DFT results

Within transition-state theory on optB88-vdW//r²SCAN+rVV10, the reaction Ru(tmm)(CO)3 → RuC7H6O3* (in which the surface's O-H bond parts; Ru(tmm)(CO)3 = tricarbonyl(trimethylenemethane)ruthenium) at a full inhibitor layer of (dimethylamino)trimethylsilane (bound by SiMe3(NMe2) + H* → SiC3H9* + C2H7N; 3.1 per nm²), less one molecule per cell, on monoclinic HfO₂(1̄11) hydroxylated to 2.3 OH/nm² at terminal sites and 2.3 OH/nm² at bridging sites (1.31 nm² cell, gas at 10 Pa) (remark: not checked against measurements; the product can fall back, so it assumes a further step that takes 1 s; the reference layer relaxed to a lower form; with estimated vibrations) is found to have a log10 of the net rate per site in s⁻¹, ignoring competing reactions (150 °C) of -11.7, a log10 of the net rate per site in s⁻¹, ignoring competing reactions (250 °C) of -12.4 and a log10 of the net rate per site in s⁻¹, ignoring competing reactions (350 °C) of -12.8. Within transition-state theory on optB88-vdW//r²SCAN+rVV10, the reaction SiH3(NSi2H6) → SiH3* + NSi2H6* at a full inhibitor layer of butanethiol (bound by BuSH → C4H9S* + ½ H2; 6.1 per nm²), less one molecule per cell, on W (110), bare (1.48 nm² cell, gas at 10 Pa) (remark: not checked against measurements; from a constrained structure, not a true saddle; other bonds change too; the inhibitors move aside, over an unknown barrier; the reference layer relaxed to a lower form; the top may be a constrained point on the way into the layer; with estimated vibrations) is found to have a log10 of the net rate per site in s⁻¹, ignoring competing reactions (150 °C) of -4.0, a log10 of the net rate per site in s⁻¹, ignoring competing reactions (250 °C) of -3.3 and a log10 of the net rate per site in s⁻¹, ignoring competing reactions (350 °C) of -4.1. The reaction O-H* + RuCpEt(CO)2 → O-Ru(C5H5)(CO)2* + C2H6 (RuCpEt(CO)2 = dicarbonyl(cyclopentadienyl)(ethyl)ruthenium) at a full inhibitor layer of bis(dimethylamino)dimethylsilane (bound by SiMe2(NMe2)2 + H* → SiC4H12N* + C2H7N; 2.1 per nm²), less one molecule per cell, on a-SiO₂ (4.1 OH/nm²) (1.45 nm² cell, gas at 10 Pa) was studied in transition-state theory on r²SCAN+rVV10 (remark: not checked against measurements; one patch of a glass that a learned potential made; the reference layer relaxed to a lower form; the slab has a lower form; with estimated vibrations), where its log10 of the net rate per site in s⁻¹, ignoring competing reactions (150 °C) equals -14.7, its log10 of the net rate per site in s⁻¹, ignoring competing reactions (250 °C) equals -12.1 and its log10 of the net rate per site in s⁻¹, ignoring competing reactions (350 °C) equals -10.3. Within transition-state theory on r²SCAN+rVV10, the reaction Mo(cht)(CO)3 → C10H7MoO3* + H* (by C-H scission, on the surface's metal atoms; Mo(cht)(CO)3 = tricarbonyl(cycloheptatriene)molybdenum) at a full inhibitor layer of 3-hexyne (bound by hexyne → C6H9* + ½ H2; 2.8 per nm²) on clean (100) surface of TiN (1.78 nm² cell, gas at 10 Pa) (remark: not checked against measurements; a product has no bond to the surface, and might desorb; with estimated vibrations) is found to have a log10 of the net rate per site in s⁻¹, ignoring competing reactions (150 °C) of -25.1, a log10 of the net rate per site in s⁻¹, ignoring competing reactions (250 °C) of -20.9 and a log10 of the net rate per site in s⁻¹, ignoring competing reactions (350 °C) of -18.1.